Simulation summary

2H-WSe2 (P63/mmc) with Ru on 4.17% of the W sites (6.7×10²⁰ cm⁻³), bulk layered crystal, periodic array of neutral dopants, at the undoped r2SCAN+rVV10 lattice, site symmetry mm2, no spin-orbit coupling by r2SCAN on r2SCAN+rVV10 geometries (remark: not checked against measurements; another form is close in energy, and other methods may prefer it) => VBM energy of the doped crystal relative to the pristine VBM, after alignment at the host cores -0.103 eV, remaining spectral weight at the top of the valence band 82 %, projection of the VBM state onto Ru 5.0 %, EC(doped) − EC(undoped) with the host cores aligned -0.065 eV, remaining spectral weight at the bottom of the conduction band 81 %, Ru character of the CBM 6.7 %
monoclinic Ga2O3, (Li_Ga–In_Ga) defect complex, charge -1, spin 1/2, on the Ga site with 4 O at a mean 1.84 Å and the Ga site with 6 O at a mean 2.00 Å, about C1 symmetry, nucleus: O with 3 Ga at 1.85 to 1.95 Å, 2.76 Å from the atom with the most spin by HSE06 => site-projected net spin of p character (PAW sphere) 0.016 electrons